DFT results

r2SCAN+rVV10 predicts that the reaction Hf(MeCp)2Me(OMe) → C14H19HfO* + H* (by C-H scission; Hf(MeCp)2Me(OMe) = methoxo(methyl)bis(methylcyclopentadienyl)hafnium) at a full inhibitor layer of butanal (bound by butanal → C4H7O* + ½ H2; 4.0 per nm²), less one molecule per cell, on bare W(110) (1.48 nm² cell) has a reacting C-H distance at the transition state of 1.53 Å, a reacting H-W distance at the transition state of 1.85 Å and a reacting C-W distance at the transition state of 2.29 Å.
transition-state theory on r2SCAN+rVV10 predicts that the reaction MoCl5 → MoCl4* + Cl* on clean amorphous HfO2 (surface cell area 1.19 nm², p = 10 Pa) (remark: this method missed its lab check on sticking probabilities; an upper limit; no saddle was found; one patch of a glass that a learned potential made) has a log10 of the reaction probability per collision (250 °C) of 0.0.
B2GP-PLYP-D3(BJ)//ωB97X-D3(BJ) gives the gas-phase dissociation BCl(NMe2)2 → B(NMe2)2 + Cl (remark: not checked against measurements) a bond dissociation energy at 0 K of 5.16 eV.
r2SCAN+rVV10//rev-vdW-DF2 gives *HCN → *CH + *N over Ru(10-11) (remark: not checked against measurements) a reaction energy (each species adsorbed separately) of -1.30 eV.